Calculated properties

vdW-DF2 run on monoclinic copper germanium sulfide finished: shear modulus (isotropic average) = 26.9 GPa, Young's modulus of a randomly oriented polycrystal = 69.4 GPa, ν (polycrystalline) = 0.290, elastic stiffness coefficient c11 = 101 GPa, elastic stiffness coefficient c12 = 35.5 GPa, elastic stiffness coefficient c13 = 29.8 GPa
PBEsol run on cubic barium fluoride finished: shear modulus (isotropic average) = 25.9 GPa, Young's modulus of a randomly oriented polycrystal = 68.2 GPa, ν (polycrystalline) = 0.316, elastic stiffness coefficient c11 = 96.0 GPa, elastic stiffness coefficient c12 = 44.7 GPa, elastic stiffness coefficient c13 = 44.7 GPa [expt.: shear modulus = 25.1 GPa (frankdicksonite, 298 K), Young's modulus = 65.4 GPa (298 K, Hill average of single-crystal elastic constants), Poisson's ratio = 0.303 (fluorite, single crystal, 295 K, Hill average of single-crystal constants, ultrasonic pulse), C11 = 90.1 GPa (fluorite, single crystal), C12 = 41.57 GPa (single crystal, 298 K)]